Ru₁₁ReO₄₈ [No. 1]; r2SCAN+rVV10; formation energy per atom -0.72 eV per atom
CuGe₁₂Si₁₆P₃ [No. 1]; HSE06 with spin-orbit coupling; calculated band-gap energy 0.57 eV
MgPdTe [No. 216]; r²SCAN; formation energy per atom -0.74 eV per atom
Ir₂SnSb(010) slab [No. 26]; r2SCAN+rVV10; surface energy 1.64 J/m²
Hg₃SeS₂(33-1) slab [No. 9]; r2SCAN+rVV10; surface energy 0.35 J/m²
Ca₂GaSi(001) slab [No. 38]; RPA, on RPBE's structures; RPA adsorption energy of CO -0.23 eV
TaRhSi [No. 62]; r2SCAN+rVV10; crystallographic density D_x 12.00 g cm⁻³; energy relative to the most stable decomposition products -155 meV/atom; cohesive energy per atom 7.23 eV per atom; N(E_F) 0.17 per eV per atom
BaMg₂Pt [No. 63]; r2SCAN+rVV10; crystallographic density D_x 6.00 g cm⁻³; energy relative to the most stable decomposition products -19 meV/atom; cohesive energy per atom 3.59 eV per atom; N(E_F) 0.55 per eV per atom
ScFe₂Si₂ [No. 57]; r²SCAN; magnetic moment 0.00 μ_B/atom
SrLa4ON4 [I4/m]; HSE06; calculated smallest direct gap 1.38 eV; calculated electronic band gap E_g with SOC included 1.31 eV
KCuTe [No. 194], gap: HSE06, wavelength: 589, thickness: 500; r2SCAN with spin-orbit coupling, by independent particles and with the shift to HSE06's gap, where absorption reaches 1 per μm; photon energy at which the absorption coefficient reaches 1 μm⁻¹ with spin-orbit coupling 1.70 eV
VNiB(101) slab [No. 62], spin polarization neglected; r²SCAN; surface energy 3.59 J/m²
MgPd₂Si(130) slab [No. 63], sites: 1; RPA, on RPBE's structures; RPA adsorption energy of H -0.23 eV; RPA adsorption energy of S -1.29 eV; RPA adsorption energy difference ΔE_H* − ΔE_S* 1.07 eV
Cd2Zn2Te3Se [C2]; HSEsol; calculated band-gap energy 1.69 eV
Ba₂₄RuMo₇O₄₈ [No. 2]; r²SCAN; shear modulus G 39 GPa; elastic modulus 103 GPa
Nb₅Mo₅Si₆(110) slab [No. 8]; r²SCAN; surface energy 2.24 J/m²